Calculated properties

compound; case; method; remark; adsorption energy before reaction (negative if bound) [eV]; reaction energy (from the separated reactants to the product) [eV]
clean GaN(000-1) surface with gallium adatoms in a (2×2) arrangement; "reaction In(CH3)3(g) → In(CH3)2* + CH3* (dissociative adsorption; In(CH3)2 goes to the N rest atom and CH3 to the Ga adatom) at an adatom and the nearest rest atom (bare Ga and bare N), surface cell area 1.05 nm²"; RPBE//r²SCAN+rVV10; not checked against measurements; -0.73; -2.23